At the HSE06 level, Fe at an interstitial site (Feᵢ) in α-quartz silicon(IV) oxide (space group P3₂21, trigonal) (charge +1, spin 3/2, about C2 symmetry, nucleus: Fe with 4 O at 2.11 Å, part of the defect and with the most spin) shows an integrated spin magnetization in the atom's Voronoi volume of 2.912 electrons, a s contribution to the site's PAW-sphere spin magnetisation of -0.004 electrons, a p-orbital spin population in the atom's PAW sphere of 0.018 electrons and a Nd↑ − Nd↓ in the atom's PAW sphere of 2.849 electrons.
According to transition-state theory on r²SCAN+rVV10, (cyclopentadienyl)tris(dimethylamido)hafnium adsorbed on a full inhibitor layer of HCOOH (bound by HCOOH → CHO2* + ½ H2; 7.4 per nm²), less one molecule per cell, on bare W(110) (1.48 nm² cell, gas at 10 Pa) (remark: not checked against measurements; with estimated vibrations) has a log10 of the equilibrium fractional coverage by the intact molecule at 250 °C, ignoring reactions of -6.1.
According to DD-PBE0 on HSE06 geometries, interstitial N next to interstitial O in 4H-SiC (space group P63mc) (4H polytype, charge 0, spin 1/2, about Cs symmetry) (remark: this charge is never the stable one) has a net unpaired spin on all carbon atoms combined of 0.38 electrons, a net unpaired spin on all nitrogen atoms combined of 0.34 electrons, a net unpaired spin on all oxygen atoms combined of 0.08 electrons and a net unpaired spin on all silicon atoms combined of 0.19 electrons.
According to HSE06, a H–N defect pair (Hᵢ–Nᵢ) in wurtzite gallium mononitride (space group P6₃mc, hexagonal) (charge +1, spin 1/2, about C1 symmetry, nucleus: Ga with 4 N at 1.95 to 1.97 Å, 2.91 Å from the atom with the most spin) (remark: the isotropic part lacks core polarization) has an A_iso(⁶⁹Ga) of -13.2 MHz and an axial hyperfine coupling constant b of ⁶⁹Ga (with A∥ = a + 2b) of 0.84 MHz.
According to rev-vdW-DF2, the reaction Ni(tmeda)Cl2* → Ni(CH3N(CH2)CH2CH2N(CH3)CH3)Cl2* + H* on Al/Ni-terminated NiAl(110) (tmeda: tetramethylethylenediamine) (remark: the barrier may be too low, as DFT didn't follow the whole path) has a carbon-hydrogen distance in the activated complex (bond being broken) of 1.60 Å, a magnitude of the imaginary frequency at the transition state in the rigid-slab approximation of 1030 cm^-1, a net Bader charge of the adsorbate at the transition state of -0.95 e and an E_ZPE(TS) − E_ZPE(IS) of -0.19 eV.
At the DD-RSH-CAM level, W on Ga's site in ZnInGaO4 (space group R3m) (remark: a further charge may be stable) shows a most positive stable charge state of 3 e and a lowest stable defect charge state of 0.00 e.
According to scalar-relativistic Hartree-Fock, the copper–osmium neutral-atom pair in isolation (lowest state found, impact parameter b = 0, vs. Ecm) (remark: not checked against measurements; lacks spin-orbit coupling, which matters here) has a minimum interatomic separation R_min in a collision at 1 eV of 2.150 Å, a minimum interatomic separation R_min in a collision at 3 eV of 1.926 Å, a minimum interatomic separation R_min in a collision at 10 eV of 1.641 Å, a minimum interatomic separation R_min in a collision at 30 eV of 1.374 Å and a minimum interatomic separation R_min in a collision at 100 eV of 1.092 Å.
According to PBE0-D3(BJ), the gas-phase reaction Ru(EtCp)(dmpd) + NH3 → Ru(EtCp)(NH2) + Hdmpd (dmpd: 2,4-dimethylpentadienyl) (remark: not checked against measurements) has a reaction enthalpy ΔHr at T = 298 K of 214.5 kJ/mol and a molar reaction entropy Δ_rS_m at 298 K and 1 bar of 80 J/(mol K).